DFT-r2SCAN gives an intermetallic SrPtIn4(112) slab [Cmcm, #63] an electron work function of 3.77 eV.